First-principles data

crystal, space group, functional, nickel electric field gradient (Vzz) [×10²¹ V/m²], ηQ(Ni), Ni NQCC (absolute value) [MHz], highest NQR transition frequency for Ni [MHz], zirconium electric field gradient (Vzz) [×10²¹ V/m²], ηQ(Zr)
NiZr₂Se₆, "C2/m, No. 12", r2SCAN+rVV10, -6.59, 0.52, 25.8, 13.5, 3.74, 0.41